[r²SCAN] Ca2PtSi2 in C2/m (remark: metallic, and in good metals electrons carry most of the heat): K/G = 1.70, longitudinal acoustic velocity = 5.01 km/s, shear wave velocity = 2.88 km/s, Debye-averaged speed of sound = 3.19 km/s, θ_Debye = 346 K, minimum phonon thermal conductivity = 0.79 W/m-K
[r²SCAN] ScCoGa2 in Cmcm (remark: metallic, and in good metals electrons carry most of the heat): K/G = 2.40, longitudinal acoustic velocity = 5.31 km/s, shear wave velocity = 2.75 km/s, Debye-averaged speed of sound = 3.08 km/s, θ_Debye = 369 K, minimum phonon thermal conductivity = 0.98 W/m-K
[r²SCAN] Au4MgPd4 in I4/mmm (remark: metallic, and in good metals electrons carry most of the heat): K/G = 3.31, longitudinal acoustic velocity = 3.93 km/s, shear wave velocity = 1.83 km/s, Debye-averaged speed of sound = 2.06 km/s, θ_Debye = 242 K, minimum phonon thermal conductivity = 0.66 W/m-K
[r²SCAN] GeMnNb in Pnma (remark: metallic, and in good metals electrons carry most of the heat): K/G = 1.49, longitudinal acoustic velocity = 5.72 km/s, shear wave velocity = 3.41 km/s, Debye-averaged speed of sound = 3.77 km/s, θ_Debye = 455 K, minimum phonon thermal conductivity = 1.1 W/m-K
[r²SCAN] O6RhSr2Zn in P2_1/c: K/G = 2.78, longitudinal acoustic velocity = 5.98 km/s, shear wave velocity = 2.95 km/s, Debye-averaged speed of sound = 3.31 km/s, θ_Debye = 428 K, minimum phonon thermal conductivity = 1.2 W/m-K
[r²SCAN] Ag2La2Zn15 in R-3m (remark: metallic, and in good metals electrons carry most of the heat): K/G = 1.98, longitudinal acoustic velocity = 4.35 km/s, shear wave velocity = 2.39 km/s, Debye-averaged speed of sound = 2.67 km/s, θ_Debye = 311 K, minimum phonon thermal conductivity = 0.78 W/m-K
[r²SCAN] Ca3Pt4Zn4 in Immm (remark: metallic, and in good metals electrons carry most of the heat): K/G = 3.07, longitudinal acoustic velocity = 3.86 km/s, shear wave velocity = 1.84 km/s, Debye-averaged speed of sound = 2.07 km/s, θ_Debye = 231 K, minimum phonon thermal conductivity = 0.59 W/m-K
[r²SCAN] Mo5Nb7 in Cmmm (remark: metallic, and in good metals electrons carry most of the heat): K/G = 3.21, longitudinal acoustic velocity = 5.70 km/s, shear wave velocity = 2.67 km/s, Debye-averaged speed of sound = 3.01 km/s, θ_Debye = 349 K, minimum phonon thermal conductivity = 0.93 W/m-K
[r²SCAN] BiCoSc3 in P2_1/m (remark: metallic, and in good metals electrons carry most of the heat): K/G = 2.17, longitudinal acoustic velocity = 4.11 km/s, shear wave velocity = 2.20 km/s, Debye-averaged speed of sound = 2.45 km/s, θ_Debye = 262 K, minimum phonon thermal conductivity = 0.61 W/m-K
[r²SCAN+rVV10] F2MgO2 in C2/m: K/G = 1.79, longitudinal acoustic velocity = 4.25 km/s, shear wave velocity = 2.40 km/s, Debye-averaged speed of sound = 2.67 km/s, θ_Debye = 338 K, minimum phonon thermal conductivity = 0.91 W/m-K
[r²SCAN] O3SnSr in C2/m: K/G = 2.96, longitudinal acoustic velocity = 5.41 km/s, shear wave velocity = 2.61 km/s, Debye-averaged speed of sound = 2.93 km/s, θ_Debye = 355 K, minimum phonon thermal conductivity = 0.98 W/m-K
[r²SCAN] Y5Zr4 in I4/mmm (remark: metallic, and in good metals electrons carry most of the heat): K/G = 2.36, longitudinal acoustic velocity = 3.95 km/s, shear wave velocity = 2.06 km/s, Debye-averaged speed of sound = 2.30 km/s, θ_Debye = 225 K, minimum phonon thermal conductivity = 0.48 W/m-K